DFT results

When YH2F (P4/mmm) is calculated with vdW-DF-C09, the Voigt–Reuss–Hill shear modulus is 19.75 GPa, the modulus of elasticity (Hill average) is 52.16 GPa, the second-order elastic constant C11 is 103.0 GPa, the second-order elastic constant C12 is 4.02 GPa and the second-order elastic constant C13 is 6.58 GPa.

We ran PBEsol on MgCdHf2O6 (R3) (+2.25% shear strain between [0001] and [11-20]) and found that its mean nearest-neighbor separation is 2.050 Å, its d_min(Hf–first shell) is 2.025 Å and its longest Hf bond length in the first coordination shell is 2.153 Å.